[DFT (r2SCAN)] Bi1 Sb1 Sm2 (P63mc, no. 186), no spin: V/N = 32.5 Å^3/atom
[DFT (r2SCAN)] Ni2VPb (I4/mmm): V/N = 16.9 Å^3/atom
[r2SCAN+rVV10] Cd3ZnTe4 (Pmn21), (230) surface: surface energy γ = 0.35 J/m²
[DFT (r2SCAN)] Zn2Si3O8 (P4332): magnetic moment per atom = 0.00 μB/atom
[DFT (r2SCAN)] Ta6Mo5Pt (Immm): V/N = 16.6 Å^3/atom
[r2SCAN+rVV10] Bi2 In2 Lu2 S9 (P21/m, no. 11): magnetic moment per atom = 0.00 μB/atom
[DFT (r2SCAN)] As1 N1 Th1 Zn1 (R-3m, no. 166): formation enthalpy = -1.29 eV atom⁻¹
[DFT (r2SCAN)] Ir2 Rh2 Sb1 Si3 (P21/c, no. 14), (100) surface: surface energy γ = 0.79 J/m²
[r2SCAN+rVV10] bismuth pentafluoride (I4/m, no. 87): magnetic moment per atom = 0.00 μB/atom
[DFT (r2SCAN)] Lu2CuAl (P4/mmm): magnetic moment per atom = 0.00 μB/atom
[DFT (r2SCAN)] Hf1 Lu3 O12 V4 (Pm, no. 6): maximum local magnetic moment = 1.74 μB, saturation magnetisation μ_0M_s = 0.00 T, magnitude of the spin polarisation P at the Fermi energy = 0.00 %
[r2SCAN+rVV10] Mg3Se2S (Immm): static dielectric constant for point-charge screening = 16.2
[r2SCAN+rVV10] molybdenum tetraboride (R-3m, no. 166): elastic shear modulus = 223 GPa, Young's modulus of elasticity = 533 GPa
[HSE06 with spin-orbit coupling where it matters, at 300 K] O5 P1 Sb1 (C2/c, no. 15): m*_DOS,e (HSE06) = 0.61 mₑ
[DFT (r2SCAN)] beta-molybdenum diboride (R-3m, no. 166), (01-15) surface: E_vac − EF = 4.42 eV
[DFT (r2SCAN)] As3 Co1 Mo2 (Pnma, no. 62): elastic shear modulus = 83 GPa, Young's modulus of elasticity = 206 GPa
[hybrid DFT (HSE06)] Nb2 O8 Rb1 Ta1 (P2/c, no. 13): calculated Eg^dir = 5.11 eV
[DFT (r2SCAN)] Mo26 Sb1 (R-3m, no. 166): elastic shear modulus = 91 GPa, Young's modulus of elasticity = 243 GPa
[r2SCAN+rVV10] Cu4 S4 Ti1 (P-43m, no. 215): formation enthalpy = -0.71 eV atom⁻¹
[DFT (r2SCAN)] Pb7Cr8SnO32 (P1): mass per unit volume = 5.88 g/cc, atomization energy per atom = 4.71 eV atom⁻¹
[DFT (r2SCAN)] B2 C2 Mg1 (R-3c, no. 167): magnetic moment per atom = 0.00 μB/atom
[DFT (r2SCAN)] B10 Be1 C4 (C2, no. 5): mass per unit volume = 2.59 g/cc, formation energy with respect to competing phases = 140 meV per atom, atomization energy per atom = 6.42 eV atom⁻¹
[HSEsol] Ti2SnO6 (P-31m): calculated Eg^dir = 4.06 eV, calculated band gap including spin-orbit coupling = 3.55 eV, mass per unit volume = 5.48 g/cc
[DFT (r2SCAN)] In1 Zn1 Zr1 (P63/mmc, no. 194), (10-12) surface: E_vac − EF = 4.10 eV
[r2SCAN+U] Bi2 Ni1 O6 (P-31m, no. 162): B0 = 127 GPa
[DFT (r2SCAN)] C3 N1 Sc1 Ti3 (P4/nmm, no. 129): mass per unit volume = 4.74 g/cc, formation energy with respect to competing phases = 21 meV per atom, atomization energy per atom = 6.97 eV atom⁻¹, density of states at the Fermi level = 0.09 per eV per atom
[derived from HSE06, and from the study of self-trapping (r2SCAN+rVV10, with the carrier's self-interaction removed)] Br5 Cs3 Cu2 (Pnma, no. 62): calculated bandgap minus the depth of the self-trapped hole (STH) level = 2.87 eV
[DFT (r2SCAN)] Ga1 Mo3 Si5 (P2, no. 3): formation enthalpy = -0.41 eV atom⁻¹
[DFT (r2SCAN)] B8 Cd1 O14 Sr1 (Pm, no. 6): formation enthalpy = -2.60 eV atom⁻¹
[DFT (r2SCAN)] CsTa13GaTe4 (Pmmm), (001) surface (remark: on (001), next to Cs and Ta): r2SCAN energy of H2 fragments coadsorbed on neighboring sites = 1.58 eV
[DFT (r2SCAN)] V1 W4 (I4/mmm, no. 139), (103) surface: E_vac − EF = 4.39 eV
[DFT (r2SCAN)] Ge2 Pb3 Se6 (R-3c, no. 167): calculated Eg^dir = 1.02 eV, calculated band gap including spin-orbit coupling = 0.94 eV